r2SCAN + Landauer transport gives phosphorus on the Al sublattice at the Σ3 (112)[1-10] symmetric tilt grain boundary in NiAl with the CsCl structure (segregant areal density 2.49 nm^-2) (remark: this method missed its lab check on pure metals' clean boundaries; may not be converged) an additional specific resistance due to the solute of 0.134 fΩ m², a specific resistance of 0.425 fΩ m², a mean probability of electron backscattering at the interface of 30.8 % and an areal Landauer conductance of 0.7245 ×10¹⁵ S/m². RPBE predicts that Ag ad-cluster of 6 atoms on W(110) (no chemical reaction with the support) (remark: the same calculation in r2SCAN+rVV10 missed its lab check) has an energy of the heaped or upright form less the flat-lying form of 0.65 eV. a mean-field microkinetic model on optB88-vdW//rev-vdW-DF2 (worse than guessing on published processes) gives RhH(CO)4 + 1,3-CHD thermal ALD of Rh on an Rh(111) substrate (doses: 10 Pa for 2 s then 100 Pa for 10 s, with 5 s purges, chd: 1,3-cyclohexadiene) (remark: this model missed its lab check; the model has no sink for the precursor's carbon, so any that stays limits growth; no sign that the precursor is stable) a highest temperature of the ALD window, scanned from 50 to 400 °C of 50 °C. ωB97M-V//ωB97X-D3(BJ) gives the gas-phase dissociation SnCl2I2⁺ → SnClI2⁺ + Cl (remark: not checked against measurements) an energy change on dissociation at 0 K of 1.77 eV. r2SCAN+rVV10 gives polar orthorhombic (Pca21) ZrO2 with Ti on 6.25% of the cation sites ((001) film at +1% biaxial strain, one quasi-random Zr30Ti2O64 cell, uniform polarization reversal with the polar and spacer layers swapping roles) an anion switching displacement relative to the cations (mean) of 0.517 angstrom and a Z* of an anion averaged over its travel of -1.93 e. LAK on r2SCAN geometries predicts that an O atom (bonded to 1 In, 1 Ga and 2 Zn at 1.85 to 2.39 Å) in a-InGaZnO (In:Ga:Zn = 3:1:2) (undefected host, quenched structure no. 3) (remark: such values missed their lab check; a learned potential made the glass) has a ¹⁷O quadrupole coupling constant (C_Q) of -3.56 MHz. r2SCAN-D4//ωB97X-D3(BJ) gives gaseous PdO (name: palladium monoxide) (remark: not checked against measurements) a vertical ionization energy of 8.81 eV, an adiabatic ionisation energy of 8.75 eV, an EA_v of 1.80 eV, an AEA of 1.81 eV and a vertical detachment energy of the anion of 1.81 eV. DD-RSH-CAM + a hydrogenic model with r2SCAN's band mass gives Be on Al's site in zinc-blende AlAs in F-43m (remark: this method missed its lab check) a charge-state transition level (-/0) referenced to the VBM of 0.10 eV and a charge-state transition level (-/0) under the CBM of 2.14 eV. r²SCAN gives cleavage on the (110) plane of CoSi2 in Fm-3m (fluorite-type structure, cut between atomic planes 1.88 Å apart, with Co and Si outermost on both sides) (remark: not checked against measurements) a work of cleavage into two relaxed (1×1) surfaces of 3.89 J m⁻², a rigid W_sep (both faces together, unrelaxed) of 3.95 J m⁻², a maximum traction under rigid separation of 31.4 GPa, a crack opening at the maximum of the traction–separation curve of 0.45 angstrom and an unrelaxed cleavage energy per broken bond of 0.62 eV. GGA-PBEsol predicts that the S adatom on the (111) surface of platinum in Fm-3m, cubic (unreconstructed stepped (557) surface with 13.6 Å wide terraces and close-packed A-type steps ({100}-type microfacets), one S every 8.3 Å along the step direction) (remark: not checked against measurements) has a terrace-to-step segregation energy (lowest-energy site on each, positive for enrichment at steps) of 0.15 eV, a shift in step-edge energy per unit length for terrace-to-step transfer of sulfur of -18 meV/Å, a dilute-limit Boltzmann estimate of log10(best step site occupancy/best terrace site occupancy) at 25 °C of 2.6, a dilute-limit Boltzmann estimate of log10(best step site occupancy/best terrace site occupancy) at 200 °C of 1.6 and a dilute-limit Boltzmann estimate of log10(best step site occupancy/best terrace site occupancy) at 400 °C of 1.1. GGA-PBEsol predicts that the band of the bend of OH bonded to Hf (one mode per cell) at the reacting site before the step O-H* + WF6 → O-WF5* + HF on hydroxylated monoclinic HfO2(-111), with 2.3 terminal OH and 2.3 bridging OH per nm² (1.3 nm² cell) (remark: such values missed their lab check in r2SCAN+rVV10) has a harmonic vibrational frequency of 689 cm^-1. HSE gives a Zn vacancy (V(Zn)) in indium gallium zinc oxide in P2/m, monoclinic (Ga and Zn ordered in rows, charge +1, spin 1/2, about C1 symmetry, nucleus: In with 6 O at 2.09 to 2.37 Å, 2.37 Å from the atom with the most spin) (remark: the state is in doubt; the isotropic part lacks core polarization) an A_iso(¹¹⁵In) of -55.1 MHz and a b(¹¹⁵In) (A∥ = a + 2b) of 7.02 MHz. r2SCAN+rVV10 predicts that a Pca2_1 ZrO2 (010) slab in vacuum (4 cation layers) (polar axis along c, 2 H2O adsorbed on each surface per 27 Å² cell) (remark: this method missed its lab check; it may have no barrier to the lower form; only metastable) has a surface formation energy (mean of both faces, relative to the crystal and free H2O at 0 K) of -0.13 J m⁻² and an adsorption energy per H2O relative to the bare film (negative if favorable) of -1.843 eV. ωB97M-V//r2SCAN+rVV10 predicts that the reaction O-Hf(NEtMe)3* + NH3 → O-Hf(NH2)(NEtMe)2* + HNEtMe (co-reactant's ligand exchange; following O-H* + Hf(NEtMe)4 → O-Hf(NEtMe)3* + HNEtMe; the grafted Hf is bonded to one O and one OH of the surface) on hydroxylated α-cristobalite SiO2(101) with 4.9 single silanols per nm² (surface cell area 1.63 nm²) (remark: not checked against measurements; includes a rearrangement after desorption; other bonds change too) has an energy of desorption of the gaseous product of -1.12 eV. B2GP-PLYP-D3(BJ)//ωB97X-D3(BJ) gives the vapor-phase elimination of atomic Br from InBr2 to give InBr (remark: not checked against measurements) a dissociation energy at 0 K of 1.39 eV. r2SCAN ΔSCF gives the Zn–Ag complex (Zn(i)–Ag(Zn)) in zinc monoxide (charge +1, atom: Ag with 5 O at 2.12 to 2.59 Å and 5 Zn at 2.40 to 2.66 Å, part of the defect) (remark: such values missed their lab check, which had only other elements) an Ag 3d core-level shift with respect to Ag_Zn in the -1 charge state of 2.36 eV, an initial-state contribution to the Ag 3d core-level shift relative to substitutional Ag on the Zn site in charge state -1 of 2.55 eV and a final-state component of the Ag 3d CLS (vs. Ag_Zn with q = -1) of -0.19 eV. PBE0-D3(BJ)//ωB97X-D3(BJ) predicts that the vapor-phase elimination of atomic O from HfOI to give HfI (remark: not checked against measurements) has a dissociation energy at 0 K of 7.68 eV. LDA predicts that wurtzite AlN co-doped with Mg (8.33% of cation sites) and Zr (8.33% of cation sites) ((0001) film, ε_xx = ε_yy = +2%, single SQS cell (Al40Mg4Zr4N48), single ferroelectric domain) (remark: not checked against measurements) has an elastic modulus C11 of 319 GPa, an elastic modulus C12 of 124 GPa, an elastic modulus C13 of 120 GPa, an elastic modulus C33 of 228 GPa and an elastic modulus C44 of 113 GPa. a collision-limit estimate on PBE0-D3(BJ) predicts that the gas-phase reaction In(iBu)3 → In(iBu)2 + iBu (remark: not checked against measurements) has an upper-limit estimate of log10(k_∞ / s⁻¹) at T = 200 °C of -5.5, an upper-limit estimate of log10(k_∞ / s⁻¹) at T = 300 °C of -0.9 and an upper-limit estimate of log10(k_∞ / s⁻¹) at T = 400 °C of 2.4. ωB97M-V//ωB97X-D3(BJ) gives gaseous Rh(OH)2 (name: dihydroxorhodium) (remark: a ground state's spin is unsure) a cation relaxation energy (E_relaxed − E_neutral geometry) of -0.33 eV. r2SCAN ΔSCF on HSE06 geometries gives an O atom (bonded to 1 H at 0.97 Å and 1 Ge at 1.73 Å with an angle of 111°; 5.2 Å into the amorphous GeO2 from the interface) in a stack of GeO2/Ge(111) (remark: atoms' shifts narrowly missed their lab check; one small model of the interface) an O 1s XPS peak shift towards higher binding energy from the average position inside the amorphous GeO2 of 0.29 eV. PBE0-D3(BJ) predicts that the gas-phase reaction CoF2 → CoF + F has an interatomic distance from cobalt to the fluorine atom of the leaving ligand in the reactant of 1.731 angstrom, a total Wiberg-Mayer bond order to the leaving ligand of 0.52, a reciprocal of the compliance constant of the bond that breaks of 408 N/m, a net charge on the dissociating ligand in the undissociated reactant from Bader analysis of -0.70 e and a vertical electronic dissociation energy (unrelaxed fragments) of 527 kJ/mol. TASK on r2SCAN geometries gives Si3Ge (P-4m2) with Te on 4.17% of the Si sites (1.5×10²¹ cm⁻³) (ordered alloy, periodic array of neutral dopants, site beside 2 Si and 2 Ge, at the undoped r2SCAN lattice, site symmetry mm2, no spin-orbit coupling) (remark: not checked against measurements; another form is close in energy, and other methods may prefer it) a change in VBM energy due to doping, with the host atom cores as reference of -0.201 eV, a fraction of spectral weight preserved at the valence band edge of 93 %, a Te share of the VB edge of 5.6 %, a conduction-band shift ΔE_c relative to the undoped crystal, aligned at the host cores of -0.172 eV, a spectral weight retained by the conduction band edge of 91 % and a Te contribution to the conduction band minimum of 4.2 %. GGA-PBEsol predicts that lithium metaniobate in R3c, rhombohedral (LiNbO3-type phase, uniaxially strained normal to (10-10), no Poisson relaxation) (remark: not checked against measurements; the functionals may not fail in the same way) has an ideal strength under uniaxial strain (first maximum of the true stress) of 9.61 GPa and an engineering strain at the peak of the tensile stress–strain curve of 8.1 %. r2SCAN+rVV10 predicts that HBr adsorbed on a bare GaN(10-10) slab (non-dissociative adsorption, θ = 1.01 nm⁻²) (remark: at best metastable, as a reacted form is lower in r2SCAN+rVV10) has a closest bonding distance of adsorbate Br to surface Ga of 2.71 angstrom and a maximum adsorption-induced Br–H bond length change of 0.019 angstrom. PBE0-D3(BJ)/SMD//B3LYP-D4 with 12 explicit outer waters predicts that the aqueous equilibrium [Pd(NH3)3(H2O)]²⁺ ⇌ [Pd(NH3)3(OH)]⁺ + H⁺ (remark: the same calculation in ωB97M-V/SMD missed its lab check; the method's mean absolute error on like measurements is 2.2 log units) has a negative base-10 logarithm of the acid dissociation constant at 25 °C of 5.2. scalar-relativistic ωB97M-V gives the Zn–Br pair (neutral atoms, isolated) (head-on approach along the lowest potential curve found, at the stated c.m. energy) (remark: not checked against measurements) a minimum interatomic separation R_min in a collision at 1000 eV of 0.588 angstrom and a minimum interatomic separation R_min in a collision at 3000 eV of 0.4092 angstrom. r2SCAN+rVV10 predicts that tetragonal (P42/nmc) HfO2 with Gd on 3.12% of the cation sites, Sc on 3.12% of the cation sites and compensating vacancies on 1.56% of the O sites (stress-free, one quasi-random Hf30GdScO63 cell) (remark: this method missed its lab check; the tetragonal cell is distorted, and is tetragonal only on average) has a mean static relative permittivity at constant strain of 36.7, a lowest eigenvalue of the clamped static dielectric tensor of 19.4, an intermediate principal value of the clamped static dielectric tensor of 41.1 and an ε_max^S (static, largest principal value) of 49.6. DD-PBE0 on r2SCAN+rVV10 geometries gives perovskite CaTiO3:Zr (4 Zr_Ti per 8 f.u.) (single stress-free SQS cell, P1) (remark: not checked against measurements) a theoretical energy gap of 4.82 eV. HSE predicts that a Si atom (bonded to 4 O at 1.60 to 1.65 Å; 1.7 Å from the defect's centre; 8.0 Å into the amorphous SiO2 from the interface) at an O dangling bond (backed by one Si) (charge 0; spin moment 1 μB; 7.4 Å into the amorphous SiO2 from the interface) in a stack of SiO2/Si(001) (model 4) (remark: one small model of the interface) has a net charge on Si from ground-state IAO population analysis of 1.83 e. CCSD(T)//ωB97X-D3(BJ) predicts that gaseous SiMe3(NHSiMe3) (name: hexamethyldisilazane (HMDS)) (remark: not checked against measurements) has a vertical ionization energy of 8.86 eV and an adiabatic ionisation energy of 8.39 eV. GGA-PBEsol predicts that the band of the wag of SiH2 bonded to two Si (2 modes per cell) at the reacting site before the step H* + H* → H2(g) (with both atoms from the first of two neighbouring top atoms that aren't dimerised (SiH-H and SiH-H); each site atom also has an outer H) on H-terminated Si(001)-(2×1) (2.4 nm² supercell) (remark: not checked against measurements) has an I_IR per cell (E ⊥ surface) of 0.0 km/mol.